Q: What does scalar-relativistic r2SCAN give for a free pair of neutral bromine and xenon atoms (lowest electronic state found, interaction energy divided by the bare nuclear Coulomb repulsion) (remark: not checked against measurements)?
A: The screening function φ(0.7 Å) is 0.0243, the screening function φ(0.8 Å) is 0.0170, the screening function φ(0.9 Å) is 0.0121, the screening function φ(1 Å) is 0.00885, the screening function φ(1.1 Å) is 0.00665 and the screening function φ(1.2 Å) is 0.00504.

Q: What does scalar-relativistic r2SCAN give for a free pair of neutral aluminum and phosphorus atoms (lowest electronic state found, interaction energy divided by the bare nuclear Coulomb repulsion) (remark: not checked against measurements)?
A: The screening function φ(0.4 Å) is 0.136, the screening function φ(0.45 Å) is 0.118, the screening function φ(0.5 Å) is 0.0978, the screening function φ(0.6 Å) is 0.0660, the screening function φ(0.7 Å) is 0.0457 and the screening function φ(0.8 Å) is 0.0328.

Task: estimate the scalar-relativistic r2SCAN result for an isolated pair of neutral N and La atoms (lowest electronic state found, the interaction energy over the bare nuclei's repulsion) (remark: not checked against measurements; r2SCAN's free La atom has a configuration that isn't the lowest in CCSD(T)).
Answer: screening function φ(1.4 Å) -0.000130 and screening function φ(1.5 Å) -0.000951

Task: estimate the scalar-relativistic r2SCAN result for a free pair of neutral arsenic and palladium atoms (lowest electronic state found, interaction energy divided by the bare nuclear Coulomb repulsion) (remark: not checked against measurements).
Answer: screening function φ(1.3 Å) 0.00227, screening function φ(1.4 Å) 0.00145, screening function φ(1.5 Å) 0.000891, screening function φ(1.6 Å) 0.000497, screening function φ(1.8 Å) 4.05e-05 and screening function φ(2 Å) -0.000158

Task: estimate the scalar-relativistic r2SCAN result for an isolated pair of neutral Mg and Cd atoms (lowest electronic state found, the interaction energy over the bare nuclei's repulsion) (remark: not checked against measurements).
Answer: screening function φ(0.2 Å) 0.251, screening function φ(0.25 Å) 0.192, screening function φ(0.3 Å) 0.152, screening function φ(0.35 Å) 0.124, screening function φ(0.4 Å) 0.101 and screening function φ(0.45 Å) 0.0821

Task: estimate the scalar-relativistic r2SCAN result for a free pair of neutral hydrogen and niobium atoms (lowest electronic state found, interaction energy divided by the bare nuclear Coulomb repulsion) (remark: not checked against measurements).
Answer: screening function φ(0.6 Å) 0.0649, screening function φ(0.7 Å) 0.0444, screening function φ(0.8 Å) 0.0302, screening function φ(0.9 Å) 0.0200, screening function φ(1 Å) 0.0125 and screening function φ(1.1 Å) 0.00675

Task: estimate the scalar-relativistic r2SCAN result for a free pair of neutral selenium and tungsten atoms (lowest electronic state found, interaction energy divided by the bare nuclear Coulomb repulsion) (remark: not checked against measurements; lacks spin-orbit coupling, which matters here).
Answer: screening function φ(1 Å) 0.00538, screening function φ(1.1 Å) 0.00377, screening function φ(1.2 Å) 0.00265, screening function φ(1.3 Å) 0.00183, screening function φ(1.4 Å) 0.00120 and screening function φ(1.5 Å) 0.000742

Q: What does scalar-relativistic r2SCAN give for a free pair of neutral sodium and copper atoms (lowest electronic state found, interaction energy divided by the bare nuclear Coulomb repulsion) (remark: not checked against measurements)?
A: The screening function φ(0.15 Å) is 0.350, the screening function φ(0.2 Å) is 0.267, the screening function φ(0.25 Å) is 0.212, the screening function φ(0.3 Å) is 0.168, the screening function φ(0.35 Å) is 0.132 and the screening function φ(0.4 Å) is 0.104.

Q: What does scalar-relativistic r2SCAN give for a free pair of neutral magnesium and zinc atoms (lowest electronic state found, interaction energy divided by the bare nuclear Coulomb repulsion) (remark: not checked against measurements)?
A: The screening function φ(0.5 Å) is 0.0691, the screening function φ(0.6 Å) is 0.0481, the screening function φ(0.7 Å) is 0.0343, the screening function φ(0.8 Å) is 0.0236, the screening function φ(0.9 Å) is 0.0161 and the screening function φ(1 Å) is 0.0112.

Task: estimate the scalar-relativistic r2SCAN result for a free pair of neutral nitrogen and chlorine atoms (lowest electronic state found, interaction energy divided by the bare nuclear Coulomb repulsion) (remark: not checked against measurements).
Answer: screening function φ(0.35 Å) 0.168, screening function φ(0.4 Å) 0.137, screening function φ(0.45 Å) 0.114, screening function φ(0.5 Å) 0.0964, screening function φ(0.6 Å) 0.0718 and screening function φ(0.7 Å) 0.0499

Task: estimate the scalar-relativistic r2SCAN result for a free pair of neutral tin and lutetium atoms (lowest electronic state found, interaction energy divided by the bare nuclear Coulomb repulsion) (remark: not checked against measurements).
Answer: screening function φ(1.5 Å) 0.000987, screening function φ(1.6 Å) 0.000696, screening function φ(1.8 Å) 0.000328, screening function φ(2 Å) 0.000129, screening function φ(2.2 Å) 9.96e-06 and screening function φ(2.4 Å) -6.24e-05

Task: estimate the scalar-relativistic r2SCAN result for a free pair of neutral gallium and lead atoms (lowest electronic state found, interaction energy divided by the bare nuclear Coulomb repulsion) (remark: not checked against measurements).
Answer: screening function φ(0.8 Å) 0.0121, screening function φ(0.9 Å) 0.00843 and screening function φ(1 Å) 0.00584

Task: estimate the scalar-relativistic r2SCAN result for a free pair of neutral nickel and lanthanum atoms (lowest electronic state found, interaction energy divided by the bare nuclear Coulomb repulsion) (remark: not checked against measurements).
Answer: screening function φ(0.3 Å) 0.123, screening function φ(0.35 Å) 0.0967, screening function φ(0.4 Å) 0.0772, screening function φ(0.45 Å) 0.0609, screening function φ(0.5 Å) 0.0482 and screening function φ(0.6 Å) 0.0316

Q: What does scalar-relativistic r2SCAN give for a free pair of neutral molybdenum and cesium atoms (lowest electronic state found, interaction energy divided by the bare nuclear Coulomb repulsion) (remark: not checked against measurements)?
A: The screening function φ(0.35 Å) is 0.0919, the screening function φ(0.4 Å) is 0.0723, the screening function φ(0.45 Å) is 0.0587, the screening function φ(0.5 Å) is 0.0485, the screening function φ(0.6 Å) is 0.0333 and the screening function φ(0.7 Å) is 0.0226.

Task: estimate the scalar-relativistic r2SCAN result for a free pair of neutral silver and bismuth atoms (lowest electronic state found, interaction energy divided by the bare nuclear Coulomb repulsion) (remark: not checked against measurements; lacks spin-orbit coupling, which matters here).
Answer: screening function φ(2 Å) 9.02e-05, screening function φ(2.2 Å) -8.22e-06 and screening function φ(2.4 Å) -5.46e-05

Task: estimate the scalar-relativistic r2SCAN result for a free pair of neutral chlorine and rhodium atoms (lowest electronic state found, interaction energy divided by the bare nuclear Coulomb repulsion) (remark: not checked against measurements).
Answer: screening function φ(0.25 Å) 0.186, screening function φ(0.3 Å) 0.148, screening function φ(0.35 Å) 0.120, screening function φ(0.4 Å) 0.0954, screening function φ(0.45 Å) 0.0767 and screening function φ(0.5 Å) 0.0627